DFT results

Calculations on the elementary step CH3N(CH3)CH2C(CH3)O* → CH3N(CH3)CHC(CH3)O* + H* on the Al/Cu-terminated η2-CuAl(001) surface, with cell axes ordered b < c < a with optB88-vdW//rev-vdW-DF2 (remark: the same calculation in rev-vdW-DF2 missed its lab check; a much lower path may exist) yield an activation energy from the adsorbed reactant of 1.37 eV and a transition-state level on the energy profile, with the gas-phase reactant as zero of -1.64 eV.
Calculations on an O atom (bonded to 3 In and 1 Zn at 1.99 to 2.22 Å) in amorphous InZnO_x (In/Zn = 1/1) (defect-free quenched configuration #7) with r2SCAN with semicore states (remark: such values missed their lab check; a learned potential made the glass) yield a ¹⁷O quadrupolar coupling constant C_Q of -2.06 MHz.
With ωB97M-V/C-PCM//B3LYP-D4 with no outer waters, we obtain for [Hf(OH)2(H2O)6]²⁺ + C3H6O3 = [Hf(C3H4O3)(H2O)6]²⁺ + 2 H2O (aqueous) (ligand, in any protonation state: L-lactate) (remark: not checked against measurements, and ωB97M-V/SMD's mean absolute error on binding constants is 9.3 log units) a log Keq at 25 °C of 4.6.
With LDA, we obtain for polar orthorhombic ZrO2 with Sn substituting for 6.25% of the cations (biaxially strained (-2%) (001) film, single Zr30Sn2O64 SQS, coherent polarization reversal through the tetragonal structure) (remark: not checked against measurements) a ferroelectric switching energy barrier of 37.8 meV per formula unit, an end-point energy difference of the switching path (final minus initial) at fixed dopant arrangement of 0.8 meV per formula unit and a spontaneous polarization Ps (half the switched charge along c) of 60.9 μC/cm2.